Crystal & Space group & Theory & Remark & Formation energy per atom [eV per atom] \\
\hline
CoCrN2 & P63mc & HSE06 & doubtful: a missing or small moment may come from starting with too little spin, or none & 0.35 \\
Zn3MgTe4 & Pmm2 & PBEsol & - & -0.49 \\